Simulation summary

Q: What does PBEsol ΔSCF on r2SCAN+rVV10 geometries give for a surface Cu atom (bonded to H and 9 Cu; 0.1 Å above the adsorbate-free surface's top heavy atom; one of 3 alike) beside the adsorbed product of the step Et* → CH2=CH2* + H* (earlier: Et is adsorbed alone) on bare Cu(111) (coverage 1.14 per nm²) (remark: the product may have lower forms)?
A: The core-level Cu 2p3/2 binding energy (from the Fermi level, calibrated to one measured line) is 932.71 eV and the core-level Cu 2p3/2 binding-energy shift (relative to the substrate's own line) is -0.10 eV.